Computed values

Crystal; Case; Theory; Remark; Bader charge of the reacting Ti atom at the transition state [e]; Bader charge of the reacting O atom at the transition state [e]; Bader charge of the reacting C atom at the transition state [e]; Bader charge of the reacting F atom at the transition state [e]
clean anatase TiO₂(001); etch step CH3F(g) → CH3 (on 1 O) + F (on 1 Ti) (CH3F breaking its C-F bond), 1.28 nm² slab cell; r2SCAN+rVV10; the saddle covers only a later part of the step; 2.33; -0.92; 0.19; -0.64